First-principles data

compound  symmetry  case  functional  remark  result
HgZn2PdO4  P2/m  (001) surface  DFT-r2SCAN  may be polar  surface energy 1.22 J m⁻²
Sc6O5N  C2/m, no. 12  -  DFT-r2SCAN  -  formation energy from the elements -3.02 eV per atom